DFT results

At the TASK level, Mo-on-Al substitution near the interface between an amorphous Al$_{2}$O$_{3}$ overlayer and a MoS$_{2}$ monolayer (2.9 Å from interface 1 in a-Al$_{2}$O$_{3}$, coordinated by 4 O) (remark: one site in one model; not converged with the cell's size; the same calculation in HSE06 missed its lab check) shows a defect effective U parameter centered on charge state +2 of 1.30 eV.
According to DD-PBE0 on HSE06 geometries, F at an interstitial site next to Nb substituting for Hf in monoclinic HfO$_{2}$ in #14 (charge +1, spin 1/2, about C1 symmetry, nucleus: Hf with 7 O at 2.05 to 2.26 Å, 3.01 Å from the atom with the most spin) has a spin-up minus spin-down electron count in the atom's Voronoi cell of -0.006 electrons.
At the transition-state theory on RPBE with r2SCAN+rVV10's prefactor level, a single Sb adatom at an A step (with a square microfacet) of Au(111) (remark: the same calculation in r2SCAN+rVV10 missed its lab check on barriers; the prefactor is assumed, and may be tenfold off) shows a single-path rate of adatom descent at the step via atomic exchange at 25 °C of 3.1e+10 s⁻¹ and a single-path rate of adatom descent at the step via atomic exchange at 100 °C of 7.5e+10 s⁻¹.
According to r2SCAN+rVV10, hydroxylated α-Al2O3(1-102), with 4.1 terminal OH and 4.1 bridging OH per nm², after adsorbing 6.6 HF per nm² (simulation cell with a 1.22 nm² cross-section parallel to the surface) (remark: a rebuilt layer, which a real surface needn't reach; the starting surface has a lower form) has a ⟨q$_{Bader}$⟩, added H, CN_O = 1 of 0.62 e and a mean H-O bond length for added H bonded to 1 O of 0.974 Å.
At the r2SCAN molecular dynamics level, the B recoil in BN (h-BN structure, bonded to 3 N, 192-atom cell, 0 K, r2SCAN+rVV10 lattice parameters, PKA direction [-0.54 -0.46 1 0.4] in four-index notation, 43° off-bond, 0.8 Å impact parameter on the B atom 5.0 Å ahead, individual trajectory, recoil energy 32.6 eV) shows a recoil atom displacement after 2.33 fs of 0.55 Å, a recoil atom displacement after 3.29 fs of 0.75 Å, a recoil atom displacement after 4.83 fs of 1.05 Å, a recoil atom displacement after 7.09 fs of 1.46 Å, a recoil atom displacement after 10.13 fs of 1.97 Å and a recoil atom displacement after 15.65 fs of 2.81 Å.
At the harmonic transition-state theory on rev-vdW-DF2 level, the reaction Mo(C6H6)2* → Mo(cyclo[CCHCHCHCHCH])(C6H6)* + H* on Si-terminated tetragonal MoSi2(112) precovered with 4.8 I per nm² (1.65 nm² of surface per periodic cell) (remark: this method missed its lab check on clean surfaces' barriers; the surface itself rearranges; the layer rearranges into a higher form than its reference, and a lower one may exist; any barrier to entering the layer is left out; only an estimate, as no saddle converged; may be too fast, as any rise to the separated fragments isn't counted) shows a log10 of the reactive uptake coefficient at 300 °C, excluding site blocking by the layer of -5.6.
According to r²SCAN, a Zn atom (bonded to 4 O; to 5 O without the defect; 2.86 Å from the defect) at interstitial H (charge +1; as a hydroxyl; nearest metals Ga at 2.5 Å, Zn at 2.6 Å, Zn at 2.9 Å, Zn at 2.9 Å and Zn at 3.0 Å) in amorphous oxide of Ga and Zn in the atomic ratio 1:5 (remark: not checked against measurements; a learned potential made the glass; without the cell's charged background, about 0.2 eV higher per unit of positive charge; with the core hole its sign may differ) has an initial-state Zn 1s core-level binding energy shift relative to the Zn average in the defect-free film of 0.51 eV and an initial-state chemical shift of the Zn 1s XPS binding energy from the same atom's defect-free value of 0.23 eV.
According to rev-vdW-DF2, the band of the symmetric Ru-C stretch of CH bonded to two C and Ru (one mode per cell) at the reacting site after the step RuCp2 → C10H9Ru* + H* (RuCp2 dissociates at a C-H bond of a ring) on Ir(111), with a quarter layer of O in fcc hollows (2×2) (cell covering 1.0 square nanometres) (remark: the product may have lower forms) has a mean bond length ⟨r⟩ of the stretching bonds of 2.222 Å.
According to HSE06 on r2SCAN+rVV10 geometries, zincblende Al$_{0.75}$Sc$_{0.25}$N containing substitutional Be (2.08 at.%, cation basis) and O (2.08 at.%, anion basis) (zero external stress, random alloy modelled by one Al$_{35}$Sc$_{12}$BeN$_{47}$O SQS) (remark: this method missed its lab check) has a calculated electronic band gap (counting any defect levels) of 4.1 eV.
At the HSE06 ΔSCF on r2SCAN+rVV10 geometries level, a surface N atom (bonded to 3 Ga, and to Si of the adsorbate; level with the adsorbate-free surface's top heavy atom) beside intact adsorbed SiF4 on bare GaN(10-10) (coverage 1.01 per nm²) (remark: its lab check passed, but had no case like this; partly dissociated, with a bond stretched by over 18%) shows a N 1s BE (vs. E$_{vac}$ of the adsorbate-free surface, one-point calibration to experiment) of 402.48 eV and a N 1s binding energy shift relative to the substrate peak of 0.69 eV.
At the TASK level, V_O with added H near the a-ZrO$_{2}$/a-Al$_{2}$O$_{3}$ interface (0.6 Å into the a-ZrO$_{2}$ from interface 1) (remark: one site in one model; a metastable level in HSE06; the passivant doesn't stay bonded at the defect; a nearby site is lower; a lower state of another sort isn't counted; includes a wider rearrangement of the stack; its depth differs with its charge; the same calculation in HSE06 missed its lab check) shows a (+3/+2) charge transition level above the VBM of amorphous ZrO$_{2}$ of 3.57 eV.
At the DD-PBE0 on r2SCAN+rVV10 geometries level, BaZrO$_{3}$ perovskite with 2 Bi on Ba sites and 1 barium vacancy per 8 f.u. (lowest-energy arrangement identified, zero stress, space group P4mm) (remark: not checked against measurements) shows a calculated electronic band gap of 5.3 eV.
According to r²SCAN, a Zn atom (bonded to 4 O; 3.47 Å from the defect) at an O vacancy holding one H (charge +1; as H on metal; the missing O was bonded to 2 Ga and 2 Zn; nearest metals Ga at 1.8 Å, Ga at 1.9 Å, Zn at 2.5 Å, Zn at 2.7 Å and Zn at 3.3 Å) in amorphous 1:1:4 indium-gallium-zinc oxide (remark: such values missed their lab check; a learned potential made the glass; includes a lasting rearrangement of the glass) has a C_Q (e²qQ/h) of ⁶⁷Zn of -6.7 MHz and an asymmetry η$_{Q}$ of the quadrupole coupling tensor of 0.77.
At the r2SCAN with semicore states level, an O atom (bonded to 1 In and 3 Zn at 1.96 to 2.27 Å) in amorphous 1:1:2 indium-gallium-zinc oxide (non-defective cell, melt-quench realization 7) (remark: such values missed their lab check; a learned potential made the glass) shows a C_Q (e²qQ/h) of ¹⁷O of -1.81 MHz.
At the rev-vdW-DF2 level, the transition state for diffusion of P into the Si/Ti-terminated Ti5Si3(0001) surface (2.1 P atoms/nm², between its most stable site on the surface and that up to 2.15 Å deep) shows a height h of P above the top atoms of the bare surface of 0.19 Å, a closest phosphorus–titanium contact distance of 2.19 Å, a closest phosphorus–silicon contact distance of 2.33 Å and a net Bader charge of P of -1.24 e.
At the r2SCAN on r2SCAN+rVV10 geometries level, a Cl atom (in Cl5Si2; bonded to Si; accepting an H bond from O) of the adsorbed product of the step O-H* + Si2Cl6 → O-Si(SiCl3)Cl2* + HCl (SiCl3 = trichlorosilyl) on β-phase Ga$_{2}$O$_{3}$ (010) facet with a hydroxyl layer of 5.8 terminally bound and 5.8 bridge-bonded OH per nm² (surface coverage 0.73 nm⁻²) (remark: the product may have lower forms) shows a ground-state Bader charge of Cl of -0.74 e, an atoms-in-molecules (AIM) charge on Cl with the core vacancy present and its charge counted of -0.01 e and a screening electrons gained by the adsorbate with the core hole (Bader count, which overstates charge transfer) of 0.15.
At the r2SCAN molecular dynamics level, the recoil ejection of ZnCl2 from the surface of rearranged form of amorphous InGaZnO4 with OH, then modified (added HCl: 6.9 per nm²) (kick along the outward normal to the group ZnCl2 as a whole, which has 2 Zn-Cl bonds to the surface and whose Zn lies 2.13 Å below the highest atom, 1.16 nm² cell at 0 K, one trajectory after a recoil of 2.843 eV) (remark: may be off, as the trajectory didn't conserve energy well; a learned potential made the glass) shows an increase in potential energy at t = 26.8 fs of 0.39 eV, an increase in potential energy at t = 55.3 fs of 1.04 eV, an increase in potential energy at t = 92.8 fs of 1.58 eV, an increase in potential energy at t = 140.8 fs of 1.89 eV, an increase in potential energy at t = 202.3 fs of 1.81 eV and an increase in potential energy at t = 271.3 fs of 1.93 eV.
At the r²SCAN level, N on O's site near the interface of amorphous Al2O3 on bixbyite In2O3(001) (7.2 Å into the bixbyite In2O3 from interface 1) (remark: one site in one model; shallow levels aren't counted; the defect moves or rebonds away from this site; a more oxidized form may be more stable) shows an energetically favored charge state for a Fermi energy at the top of the bixbyite In$_{2}$O$_{3}$ valence band of 5 e.
At the rev-vdW-DF2//r2SCAN+rVV10 level, the removal of one surface atom as H2O(g) on fluorinated MgO(111), 13.1/nm² bridging F, 4.4/nm² adsorbed HF (simulation cell with a 0.92 nm² cross-section parallel to the surface) (remark: not checked against measurements; a rebuilt layer, which a real surface needn't reach; an upper bound) shows a ΔE$_{removal}$ at the most favorable site found, with any ligands drawn from the surface of 2.50 eV.
At the LAK on r2SCAN geometries level, ZnO (P63mc) with As on 2.78% of the Zn sites (1.2×10²¹ cm⁻³) (periodic array of neutral dopants, at the undoped r2SCAN lattice, site symmetry m, no spin-orbit coupling) (remark: not checked against measurements; another form is close in energy, and other methods may prefer it; one dopant per cell can't show mixed charge states) shows a number of conduction electrons per impurity atom of 1.
At the HSE06 on r2SCAN+rVV10 geometries level, monoclinic (P21/c) HfO2 with Gd on 12.5% of the cation sites and compensating vacancies on 3.12% of the O sites (clamped to the polar phase's (111) plane at +2% biaxial strain, in its own lowest orientation, one quasi-random Hf28Gd4O62 cell) (remark: not checked against measurements; 4f levels left out) shows a highest occupied electronic level measured from that of the polar Pca2_1 film, with energies lined up at the anions of -0.14 eV and a conduction band edge relative to that of the polar Pca21 film, with levels aligned at the anions of -0.16 eV.
At the rev-vdW-DF2 level, Rh(CH$_{2}$CHCH$_{2}$)$_{3}$ adsorbed on Rh(111) with an H precoverage of 5.1 nm⁻² (1.57 nm² of surface per periodic cell) shows a total net Bader charge summed over the adsorbate atoms of 0.16 e and a Δφ on adsorption of -1.14 eV.
According to ωB97X-D3(BJ), gaseous Rh(Me-amd)(C2H5)I(CO)2 (Me-amd: N,N'-dimethylacetamidinate) (remark: a species has a lower, rearranged form) has a dipole moment μ of 4.69 D.
According to r2SCAN+rVV10, the removal of one surface atom as W(g) on W(110) surface carrying 4.7 adsorbed bromine atoms per nm², with no termination before adsorption (simulation cell with a 0.85 nm² cross-section parallel to the surface) (remark: not checked against measurements; an upper bound) has a ΔE$_{removal}$ at the most favorable site found, with any ligands drawn from the surface of 9.64 eV.